Within a test of r2SCAN+U's magnetic order (no splitting calculated), MnGeO4 in I41md (remark: not an altermagnet) is found to have a HSE06 mean altermagnetic band splitting of 0.000 eV.